First-principles data

We ran MACE-MPA-0 (machine-learned potential) on NbTa2C2Si [I4mm] and found that its formation energy is -0.3 eV/atom.
When chalcopyrite silver gallium telluride is calculated with PBE+D3(BJ) (remark: doubtful: it includes the strain energy of another functional's geometry), the formation energy is -0.2 eV/atom. As measured, it has a formation enthalpy of -140.2 kJ/mol.
We ran PBE+D3 on GaAl3O6 [R32] (R32 order with 50% unlike pairs) (remark: doubtful: it includes the strain energy of another functional's geometry) and found that its formation energy is -2.8 eV/atom.
We ran r2SCAN+rVV10 on a nanosheet of Mo2S3Se (remark: doubtful: it includes the strain energy of another functional's geometry) and found that its formation energy is -0.9 eV/atom.